crystal  space group  functional  calculated smallest direct gap [eV]
Ga6N5P  P31m  r2SCAN0  3.450